Compound; Symmetry; System; Method; Result
In2GeSiO6; P312; -; HSE06; energy of formation -1.92 eV per atom
Ca2SnO4; Pbam; -; r²SCAN; "electronic permittivity 3.66; lowest optical vibration at Γ 107 cm⁻¹; highest vibration at Γ, with the longitudinal shift 654 cm⁻¹"
InTiTaO6; P4_2nm; -; r²SCAN; "density 6.98 g/cm³; cohesive energy 6.38 eV/atom"
Mg2PtCd; Fm-3m; wavelength: 633, thickness: 10; PBEsol, for the best-conducting or the mean polarisation; energy of the lowest plasmon for the best-conducting or the mean polarisation 12.59 eV
BaSnF5; I4/mmm; -; HSE06; computed least direct gap 5.43 eV
RbPtH; P4/mmm; -; r2SCAN+rVV10; net moment 0.00 μB per atom
BaNiAs; P6_3/mmc; -; r²SCAN; "density 6.27 g/cm³; energy above competing phases 77 meV/atom; cohesive energy 4.00 eV/atom; states at Fermi level 0.77 per eV per atom"
Ac4BiSb3O4; Pmm2; -; r2SCAN+rVV10; energy of formation -2.44 eV per atom
Ni2CuCdN; P4/mmm; -; linear response in PBEsol; electron-phonon coupling λ 0.18
KBH4; P3m1; -; the Wannier-Mott model (on r2SCAN's masses and permittivity); "binding energy of the exciton by the Wannier-Mott model 1.251 eV; radius of the exciton by the Wannier-Mott model 2.4 Å"
PdSe2Br6; P-1; -; r2SCAN+rVV10; net moment 0.00 μB per atom
CsF3; I4/mcm; -; HSE06; computed least direct gap 4.50 eV
TlBi2; Cmmm; -; PBEsol; volume 30.6 Å³ per atom
VFeSb; F-43m; -; r²SCAN; "density 7.54 g/cm³; cohesive energy 4.07 eV/atom; states at Fermi level 0.225 per eV per atom"
CaNiSi; Pnma; -; r2SCAN+rVV10; computed band gap 0.00 eV
MgMn3S4; Pm-3m; -; r²SCAN; "largest atomic moment 4.31 μB; magnetisation 0.00 T; lead of parallel spins over the best other order -111 meV per magnetic atom"